Simulation summary

With rev-vdW-DF2, we obtain for CH3 adsorbed on Al/Ir-terminated IrAl(110) precovered with 2.9 CH2CHCH2 per nm² (1.02 nm² cell) a shortest C–Ir bond length between adsorbate and surface of 2.17 Å and a C-H bond length of the adsorbed species of 1.10 Å.